First-principles data

| Formula | Symmetry | Case | Method | Remark | Result |
|---|---|---|---|---|---|
| interstitial C at the interfaces of SiO$_{2}$ with both polar surfaces of 4H-SiC | - | 1.0 Å into the amorphous SiO2 from interface 1, the Si face, (0001), of 4H-SiC against SiO2, bonded to 1 H + 1 O + 1 Si at charge +2, bonded to 1 O + 3 Si at charge -2 | HISS | one site in one model; the defect moves or rebonds away from this site; the same calculation in HSE06 missed its lab check | effective correlation energy U (charge +1) -0.67 eV |
| orthorhombic LaPd$_{2}$Ga | #62 | crystal structure from r²SCAN, lattice constants ordered c < b < a | PBEsol + Boltzmann transport with a constant mean free path | not checked against measurements | transverse orbital magnetoresistance Δρ/ρ (averaged over three axes, with field times mean free path at 100 T nm) 2.9 %; transverse orbital magnetoresistance Δρ/ρ (averaged over three axes, with field times mean free path at 1000 T nm) 74 %; longitudinal orbital magnetoresistance Δρ/ρ (averaged over three axes, with field times mean free path at 100 T nm) 1.3 %; longitudinal orbital magnetoresistance Δρ/ρ (averaged over three axes, with field times mean free path at 1000 T nm) 25 % |
| gas-phase reaction Al(OH)2 → Al(OH) + OH | - | - | PBE0-D3(BJ) | - | Al-O distance to the leaving ligand in the reactant 1.698 Å; total Wiberg-Mayer bond order to the leaving ligand 0.86; relaxed force constant of the bond that breaks 381 N/m; Bader charge on the leaving ligand in the reactant -0.85 e; electronic dissociation energy to unrelaxed fragments 347 kJ/mol |
| amorphous indium-gallium oxide (1:1 In:Ga) | - | Ga atom (neighbours O at 1.87, 1.88, 1.97 and 2.16 Å; nearest metal Ga at 2.64 Å; 1.68 Å from the defect) with the most spin in its sphere at an O vacancy (charge +1; the missing O was bonded to 1 In and 2 Ga; nearest metals Ga at 1.7 Å, Ga at 2.0 Å, In at 2.3 Å, In at 3.5 Å and In at 3.5 Å) | HSE06 on r2SCAN geometries | a learned potential made the glass; this form is never the stable one in HSE06 | net s spin on the atom (in its PAW sphere) 0.079 electrons; net p spin on the atom (in its PAW sphere) 0.080 electrons; net d spin on the atom (in its PAW sphere) 0.012 electrons |
| dissociative electron attachment to gas-phase Mo(CO)5(PF3) producing Mo(CO)5⁻ and PF3 | - | - | PBE0-D3(BJ)//ωB97X-D3(BJ) | not checked against measurements | thermochemical threshold energy at 0 K -0.35 eV |
| amorphous gallium-zinc oxide (5:1 Ga:Zn) | - | Zn atom (bonded to 4 O; 2.94 Å from the defect) at interstitial H (charge -1; as H on metal; nearest metals Ga at 1.7 Å, Ga at 2.0 Å, Ga at 2.5 Å, Zn at 2.9 Å and Ga at 3.1 Å) | r2SCAN meta-GGA | not checked against measurements; a learned potential made the glass; usually not the lowest form at this charge; without the cell's charged background, about 0.2 eV higher per unit of positive charge; with the core hole its sign may differ | initial-state Zn 1s binding-energy shift (relative to its element's mean in the defect-free film) 0.24 eV; initial-state Zn 1s binding-energy shift (relative to the same atom without the defect) -0.15 eV |
| neutral Cu atom interacting with a neutral Rh atom in vacuum | - | lowest-lying state found, measured from the free-atom dissociation limit | scalar-relativistic Hartree-Fock | not checked against measurements | interaction energy (2.2 Å apart) 0.402 eV |
| neutral Ge atom interacting with a neutral Nb atom in vacuum | - | lowest-lying state found, measured from the free-atom dissociation limit | scalar-relativistic ωB97M-V | not checked against measurements | interaction energy (0.3 Å apart) 8339.1 eV; interaction energy (0.35 Å apart) 5623.7 eV; interaction energy (0.4 Å apart) 3888.6 eV; interaction energy (0.45 Å apart) 2786.6 eV; interaction energy (0.5 Å apart) 2062.6 eV; interaction energy (0.6 Å apart) 1098.6 eV |
| a-SiO$_{2}$ (4.1 OH/nm²) | - | reaction O-[C2H6ClSi]* + Hf(NMe2)4 → O-Hf(NMe2)3* + [C2H6ClSi]NMe2 (Hf(NMe2)4 = tetrakis(dimethylamido)hafnium) at a full inhibitor layer of dichlorodimethylsilane (bound by SiMe2Cl2 + H* → SiC2H6Cl* + HCl; 2.8 per nm²), A = 1.45 nm² per cell | optB88-vdW//r2SCAN+rVV10 | not checked against measurements; an unconfirmed saddle; one patch of a glass that a learned potential made; the slab has a lower form | transition-state energy (relative to the separated reactants) 1.70 eV; activation barrier (from the adsorbed state) 2.62 eV |
| an isolated pair of neutral Re and Bi atoms | - | lowest electronic state found, spin-unrestricted | scalar-relativistic r2SCAN | - | net number of unpaired spins (0.5 Å apart) 2; net number of unpaired spins (0.6 Å apart) 0.00; net number of unpaired spins (0.7 Å apart) 0.00; net number of unpaired spins (0.8 Å apart) 0.00; net number of unpaired spins (0.9 Å apart) 0.00; net number of unpaired spins (1 Å apart) 0.00 |
| hcp Ru(0001) / 4 atomic planes of bcc Ta(110) / hcp Ru(0001) junction | - | layers given from bottom to top, coincidence supercell of 11:9:11 surface cells, strain ≤ 0.1%, close-packed directions rotated by 5° then 5° from one crystal to the next | PBEsol + Landauer transport | the same calculation in r2SCAN missed its lab check on sharp joins of pure metals; an idealized interface | specific resistance 1.31 fΩ m²; mean electron reflection probability 68.7 %; Landauer conductance per area 0.5256 ×10¹⁵ S/m² |
| gas-phase dissociative electron attachment e⁻ + In(NMe2) → In + NMe2⁻ | - | - | r2SCAN-D4//ωB97X-D3(BJ) | not checked against measurements | thermochemical threshold energy at 0 K 1.92 eV |